Calculated properties

formula & space group & system & theory & result \\
\hline
Pd₄In₃ & #148 & - & PET-OMAD-S (machine-learned potential) & G_VRH 21.60 GPa; Young's modulus E in the Hill approximation 61.33 GPa; C11 182.7 GPa; C12 100.2 GPa; C13 90.94 GPa; C33 218.5 GPa \\
Sn₃Si₄Ge₇ & #160 & R3m site ordering, fraction of unlike pairs = 29% & PET-OMat-S (machine-learned potential) & G_VRH 36.00 GPa; Young's modulus E in the Hill approximation 89.06 GPa; C11 106.9 GPa; C12 30.56 GPa; C13 28.14 GPa; C33 121.0 GPa \\
TiW₄ & #69 & - & MACE-MPA-0 (machine-learned potential) & G_VRH 109.5 GPa; Young's modulus E in the Hill approximation 289.5 GPa; VRH Poisson's ratio 0.322; longitudinal wave velocity of the polycrystalline aggregate 5.075 km/s; transverse wave speed cT in a polycrystalline solid 2.603 km/s; θD^el 343.8 K \\
AgCu4NiAl2 & Pm & - & PET-OMat-S (machine-learned potential) & G_VRH 41.62 GPa; Young's modulus E in the Hill approximation 113.0 GPa; VRH Poisson's ratio 0.358; longitudinal wave velocity of the polycrystalline aggregate 4.975 km/s; transverse wave speed cT in a polycrystalline solid 2.342 km/s; θD^el 333.9 K \\
NiMn2TiO6 & R3 & - & DFT-PBEsol & G_VRH 66.93 GPa; Young's modulus E in the Hill approximation 180.6 GPa; C11 309.9 GPa; C12 161.7 GPa; C13 142.9 GPa; C33 284.0 GPa \\
Nb₆AlAu & #200 & - & PET-OMAD-S (machine-learned potential) & G_VRH 52.98 GPa; Young's modulus E in the Hill approximation 142.7 GPa; C11 267.9 GPa; C12 98.05 GPa; C44 38.26 GPa; VRH Poisson's ratio 0.346 \\
ZrB₂C & #166 & - & MACE-MPA-0 (machine-learned potential) & G_VRH 83.52 GPa; Young's modulus E in the Hill approximation 222.4 GPa; C11 504.1 GPa; C12 201.2 GPa; C13 97.25 GPa; C33 289.7 GPa \\
Nb₂MnAu₉ & #123 & - & PET-OMat-S (machine-learned potential) & G_VRH 18.05 GPa; Young's modulus E in the Hill approximation 51.83 GPa; C11 149.2 GPa; C12 128.4 GPa; C13 126.3 GPa; C33 152.7 GPa \\